With DFT-PBE, we obtain for cubic NbN (at 1.5 GPa) a calculated band gap Eg of 0.00 eV. Experimentally, NbN (δ, cubic, Fm-3m) at ambient pressure has a band gap of 0 eV (a metal, no gap). With HSE06@PBE, we obtain for SnSiO4 (C2) (+3% uniaxial strain along [001]) a calculated band gap Eg of 4.77 eV.